First-principles data

When neutral interstitial Al in Al2SrAs2 [R-3m] (35-atom cell, from the pure elements) is calculated with GGA-PBEsol, the formation energy is 1.91 eV.

We ran SevenNet-0 (machine-learned potential) on a neutral Xe interstitial in Zr2S3 [P-31c] (40-atom cell, S-rich) and found that its formation energy is 5.33 eV.

We ran r2SCAN+D3(BJ) on a neutral vacant N site (site 6 of 6) in ordered Sn1.5GeSi0.5N4 [Cm] (28-atom cell, from the pure elements) and found that its formation energy is 1.95 eV.

We ran HSE on a neutral vacant Pt site (site 1 of 4) in Ga2Pt9Y [P4/mmm] (24-atom cell, from the pure elements) (remark: doubtful: it includes the strain energy of another functional's geometry) and found that its formation energy is 1.78 eV.

When a neutral vacant Cu site in Sn2CuNi8Sb [Cm] (48-atom cell, from the pure elements) is calculated with GGA-PBEsol, the formation energy is 0.39 eV.

We ran r2SCAN+D3(BJ)-ATM on a neutral vacant N site in Zr6N2O [Pnnm] (36-atom cell, from the pure elements) (remark: doubtful: it includes the strain energy of another functional's geometry) and found that its formation energy is 3.96 eV.

When a neutral Sc vacancy in ScFeZn4 [F-43m] (24-atom cell, from the pure elements) is calculated with HSE (remark: doubtful: it includes the strain energy of another functional's geometry), the formation energy is 0.69 eV.

When a neutral vacant Sc site (site 1 of 2) in In3Sc4Mg [Pmma] (32-atom cell, from the pure elements) is calculated with GGA-PBEsol, the formation energy is 1.61 eV.

We ran r²SCAN on a neutral vacant Sb site (site 3 of 8) in ordered In0.125Ga0.75Al0.125Sb [P1] (32-atom cell, from the pure elements) and found that its formation energy is 3.05 eV.

We ran TM on a neutral Ge vacancy (next to 6 Pt and 1 Ru) in RuPt4NiGe4 [Amm2] (30-atom cell, from the pure elements) (remark: doubtful: it includes the strain energy of another functional's geometry) and found that its formation energy is 3.01 eV.

When a neutral He interstitial in Ir12Hf3Sc [P4/mmm] (32-atom cell, from the pure elements) is calculated with r²SCAN, the formation energy is 4.32 eV.

When a neutral F interstitial in Cs3TeO4F [P-43m] (36-atom cell, from the pure elements) is calculated with GGA-PBEsol, the formation energy is -1.24 eV.

When a neutral vacant Pd site in Zn7Pd2Zr3 [C2/m] (36-atom cell, from the pure elements) is calculated with r2SCAN-L (remark: doubtful: it includes the strain energy of another functional's geometry), the formation energy is 1.59 eV.

When a neutral vacant Ca site (next to 2 Ca and 6 Mg) in Mg3Ca4 [R-3] (28-atom cell, Ca-rich) is calculated with PET-MAD-S 1.6 (machine-learned potential), the formation energy is 0.76 eV.

We ran r²SCAN on a neutral Nb vacancy (site 3 of 3) in Nb5TiC6 [C2/m] (36-atom cell, from the pure elements) (remark: doubtful) and found that its formation energy is 5.01 eV.

When a neutral vacant Zn site (site 5 of 5) in Zn5Cd2BeTe8 [R3m] (48-atom cell, from the pure elements) is calculated with PET-OMat-S+D3(BJ) (machine-learned potential), the formation energy is 1.87 eV.

We ran HSE on a neutral vacant Ta site (site 3 of 3) in TiTa3C3Si [Cm] (24-atom cell, from the pure elements) (remark: doubtful: it includes the strain energy of another functional's geometry) and found that its formation energy is 4.45 eV.

We ran GGA-PBEsol on a neutral Al vacancy (next to 8 Al, 3 Ti and 1 W) in TiNbWAl9 [Cm] (36-atom cell, from the pure elements) and found that its formation energy is 2.22 eV.

We ran GGA-PBEsol on a neutral vacant Hf site (site 4 of 4) in ordered Hf0.875Ti0.125C [P4/mmm] (32-atom cell, from the pure elements) and found that its formation energy is 9.46 eV.

We ran GGA-PBEsol on a neutral Rh vacancy in B2 RhGa [Pm-3m] (32-atom cell, Rh-rich) and found that its formation energy is 1.25 eV.

We ran PET-OMat-S+D3(BJ) (machine-learned potential) on a neutral B-on-Se antisite in a sheet of boron monoselenide (36-atom cell, B-rich) and found that its formation energy is 2.03 eV.

We ran SevenNet-l3i5 (machine-learned potential) on a neutral Si-on-Ti antisite in TiTbSi [P4/nmm] (24-atom cell, from the pure elements) and found that its formation energy is 0.20 eV.

When a neutral vacant Ag site in a sheet of AgBrCl (36-atom cell, from the pure elements) is calculated with r2SCAN+SOC (remark: doubtful: it includes the strain energy of another functional's geometry), the formation energy is 1.67 eV.

When a neutral Ta-on-vanadium antisite (site 3 of 4) in V8Ta3Hf [P3m1] (36-atom cell, from the pure elements) is calculated with HSE (remark: doubtful: it includes the strain energy of another functional's geometry), the formation energy is 0.27 eV.